First-principles data

Crystal; Space group; Theory; Result
ZrCrIn5; P4/mmm; DFT-r2SCAN; "zirconium 4d occupation number per atom 3.2; occupied Zr 4d band centre relative to EF -2.24 eV; chromium 3d occupation number per atom 5.1; occupied Cr 3d band centre relative to EF -2.09 eV; indium 5s occupation number per atom 1.1; occupied In 5s band centre relative to EF -5.99 eV"
Y8AgGe5; I-4; DFT-r2SCAN; "yttrium 4d occupation number per atom 2.0; occupied Y 4d band centre relative to EF -2.02 eV; silver 4d occupation number per atom 9.7; occupied Ag 4d band centre relative to EF -5.40 eV; germanium 4s occupation number per atom 1.4; occupied Ge 4s band centre relative to EF -8.25 eV"
Sr4SnTe5; I4; r2SCAN+rVV10; "tin 5s occupation number per atom 1.9; occupied Sn 5s band centre relative to the VBM -5.41 eV; tin 5p occupation number per atom 1.9; tellurium 5s occupation number per atom 1.8; occupied Te 5s band centre relative to the VBM -10.12 eV; tellurium 5p occupation number per atom 5.2"
Sc4GaTeSe2; P2/m; DFT-r2SCAN; "scandium 3d occupation number per atom 1.9; occupied Sc 3d band centre relative to EF -2.63 eV; gallium 4s occupation number per atom 1.3; occupied Ga 4s band centre relative to EF -6.24 eV; gallium 4p occupation number per atom 2.7; occupied Ga 4p band centre relative to EF -1.49 eV"
C4H3CuI2N2; P21/c; r2SCAN+rVV10; "hydrogen 1s occupation number per atom 0.6; occupied H 1s band centre relative to the VBM -7.34 eV; iodine 5p occupation number per atom 5.2; occupied I 5p band centre relative to the VBM -2.57 eV"
Sr3Ni4In2; C2/m; DFT-r2SCAN; "nickel 3d occupation number per atom 9.0; occupied Ni 3d band centre relative to EF -1.41 eV; indium 5s occupation number per atom 1.5; occupied In 5s band centre relative to EF -5.96 eV; indium 5p occupation number per atom 2.9; occupied In 5p band centre relative to EF -2.33 eV"
SbSCl9; C2/m; r2SCAN+rVV10; "antimony 5s occupation number per atom 1.3; occupied Sb 5s band centre relative to the VBM -10.16 eV; antimony 5p occupation number per atom 2.2; sulfur 3p occupation number per atom 3.2; chlorine 3p occupation number per atom 5.3; occupied Cl 3p band centre relative to the VBM -1.79 eV"
Ho5Ir2; C2/c; DFT-r2SCAN; "holmium 5d occupation number per atom 2.0; occupied Ho 5d band centre relative to EF -2.10 eV; iridium 5d occupation number per atom 8.1; occupied Ir 5d band centre relative to EF -2.95 eV"
C11H18N2Sn; P-1; r2SCAN+rVV10; "nitrogen 2p occupation number per atom 3.6; occupied N 2p band centre relative to the VBM -4.42 eV; hydrogen 1s occupation number per atom 0.6; occupied H 1s band centre relative to the VBM -6.08 eV; tin 5s occupation number per atom 1.0; occupied Sn 5s band centre relative to the VBM -7.63 eV"
Rb6VP4; P63mc; r2SCAN+rVV10; "rubidium 4p occupation number per atom 6.0; occupied Rb 4p band centre relative to EF -11.95 eV; vanadium 3d occupation number per atom 3.8; occupied V 3d band centre relative to EF -1.64 eV; phosphorus 3p occupation number per atom 4.3; occupied P 3p band centre relative to EF -1.30 eV"
Ca5Ga2P6; Pbam; DFT-r2SCAN; "gallium 4s occupation number per atom 1.1; occupied Ga 4s band centre relative to the VBM -7.79 eV; gallium 4p occupation number per atom 2.0; phosphorus 3p occupation number per atom 4.4; occupied P 3p band centre relative to the VBM -2.55 eV"
AsS2; C2/m; r2SCAN+rVV10; "arsenic 4s occupation number per atom 1.9; occupied As 4s band centre relative to the VBM -10.33 eV; arsenic 4p occupation number per atom 2.6; sulfur 3p occupation number per atom 4.3; occupied S 3p band centre relative to the VBM -3.50 eV"
Na3PaU2Se6; C2/m; r2SCAN+rVV10; "selenium 4p occupation number per atom 4.6; occupied Se 4p band centre relative to EF -3.87 eV"
Ti6Co2N; P21/c; DFT-r2SCAN; "titanium 3d occupation number per atom 2.8; occupied Ti 3d band centre relative to EF -1.86 eV; cobalt 3d occupation number per atom 7.9; occupied Co 3d band centre relative to EF -2.25 eV; nitrogen 2p occupation number per atom 4.2; occupied N 2p band centre relative to EF -5.51 eV"
In2HfF11; Ibam; DFT-r2SCAN; "fluorine 2p occupation number per atom 5.6; occupied F 2p band centre relative to the VBM -1.76 eV"
LaMo2F11; Ibam; r2SCAN+U; "fluorine 2p occupation number per atom 5.5; occupied F 2p band centre relative to the VBM -3.91 eV"
Ag2Au3Zn4; C2/m; DFT-r2SCAN; "silver 4d occupation number per atom 9.9; occupied Ag 4d band centre relative to EF -5.24 eV; gold 5d occupation number per atom 9.8; occupied Au 5d band centre relative to EF -4.97 eV; zinc 3d occupation number per atom 10; occupied Zn 3d band centre relative to EF -7.82 eV"
KAgMnCl4; P21/m; r2SCAN+U+rVV10; "potassium 3p occupation number per atom 6.0; occupied K 3p band centre relative to the VBM -12.27 eV; silver 4d occupation number per atom 9.9; occupied Ag 4d band centre relative to the VBM -1.66 eV; manganese 3d occupation number per atom 5.2; occupied Mn 3d band centre relative to the VBM -2.77 eV"
MgIrCu; Imma; DFT-r2SCAN; "iridium 5d occupation number per atom 8.4; occupied Ir 5d band centre relative to EF -2.93 eV; copper 3d occupation number per atom 9.7; occupied Cu 3d band centre relative to EF -3.13 eV"
Ca7Sb3O2; I4/mmm; DFT-r2SCAN; "antimony 5s occupation number per atom 1.8; occupied Sb 5s band centre relative to EF -10.36 eV; antimony 5p occupation number per atom 4.9; occupied Sb 5p band centre relative to EF -3.48 eV; oxygen 2p occupation number per atom 5.4; occupied O 2p band centre relative to EF -5.89 eV"
SrRu2Ga3; Cmcm; DFT-r2SCAN; "ruthenium 4d occupation number per atom 7.5; occupied Ru 4d band centre relative to EF -2.03 eV; gallium 4s occupation number per atom 1.1; occupied Ga 4s band centre relative to EF -6.77 eV; gallium 4p occupation number per atom 2.2; occupied Ga 4p band centre relative to EF -3.01 eV"
Ba2Pd4InSn3; P-4m2; DFT-r2SCAN; "indium 5p occupation number per atom 2.1; occupied In 5p band centre relative to EF -2.71 eV; tin 5s occupation number per atom 1.5; occupied Sn 5s band centre relative to EF -7.39 eV; tin 5p occupation number per atom 2.9; occupied Sn 5p band centre relative to EF -2.53 eV"
YRuPdSi2; I-4m2; DFT-r2SCAN; "yttrium 4d occupation number per atom 2.1; occupied Y 4d band centre relative to EF -2.85 eV; ruthenium 4d occupation number per atom 7.5; occupied Ru 4d band centre relative to EF -2.73 eV; palladium 4d occupation number per atom 9.2; occupied Pd 4d band centre relative to EF -4.58 eV"
K2SrGeO4; I-4; DFT-r2SCAN; "potassium 3p occupation number per atom 6.0; occupied K 3p band centre relative to the VBM -12.19 eV; germanium 4s occupation number per atom 0.5; occupied Ge 4s band centre relative to the VBM -5.58 eV; germanium 4p occupation number per atom 1.0; occupied Ge 4p band centre relative to the VBM -2.77 eV"